First-principles data

1. step in which adsorbed C₂H₅ and adsorbed O react to give adsorbed CH₃CH and adsorbed OH on Ru(10-11): optB88-vdW//rev-vdW-DF2 (remark: the same calculation in rev-vdW-DF2 missed its lab check) activation energy relative to the separately adsorbed reactants 1.27 eV